mTASK gives Pb5Si4C3 (Pm) (at 2 GPa) a N(E) within ~0.4 eV of EF of 0.195 states/eV per atom.
vdW-DF-C09 predicts that Li2MoSe4 (Fd-3m) has a harmonic average of the effective mass of holes over crystal directions of 0.371 mₑ, a Voigt–Reuss–Hill shear modulus of 15.39 GPa, a modulus of elasticity (Hill average) of 39.48 GPa, an elastic modulus C11 of 56.08 GPa and an elastic modulus C12 of 17.39 GPa.